## tetragonal ZrO2 (P42/nmc), lattice-matched to the polar phase's (101) plane under 0% biaxial strain, in its own preferred orientation by energy
r2SCAN+rVV10 results
Q_Bader(Zr), mean: 2.70 e
Q_Bader(O), mean: -1.35 e